Cd substituting for Ta in C15 TaV2 (space group Fd-3m) (1 in 8) was studied in LDA, where its substitution energy E_sub equals 1.5 eV.